Computed values

Crystal & Space group & Case & Method & Result \\
\hline
Ti$_2$PtPdSi$_4$ & Pm & uniaxial strain ε = -1% along [010] & DFT-r2SCAN & density of states within about 0.2 eV of the Fermi level 0.379 states/eV per atom; energy relative to the unstrained cell 0.384 meV/atom; uniaxial stress, positive in tension -0.784 GPa \\
SrCu$_2$O$_3$ & Cmmm & (010) plane strained biaxially by -3.6% & DFT-PBEsol & density of states within about 0.2 eV of the Fermi level 0.330 states/eV per atom; energy relative to the unstrained cell 21.88 meV/atom; mean in-plane stress, positive in tension -7.441 GPa \\
ordered Hf$_{0.8}$Ti$_{0.2}$N & I4/mmm & - & DFT-PBE & density of states within about 0.2 eV of the Fermi level 0.349 states/eV per atom \\
β-AgMgSb & P4/nmm & - & DFT-r2SCAN & density of states within about 0.2 eV of the Fermi level 0.267 states/eV per atom \\